## 4H-SiC in P63mc, B on C's site next to Be on Si's site, 4H polytype, charge 0, spin 1/2, on the hexagonal site of Si and the quasi-cubic site of C, about Cs symmetry, nucleus: Si with 4 C at 1.86 to 1.90 Å, 3.68 Å from the atom with the most spin, mean of 2 alike
r2SCAN on HSE06 geometries results
remark: this charge is never the stable one; probably depends on the cell's size; the isotropic part lacks core polarization
A_iso(²⁹Si): 9.09 MHz
²⁹Si dipolar hyperfine coupling T (A∥ = a_iso + 2T): -0.56 MHz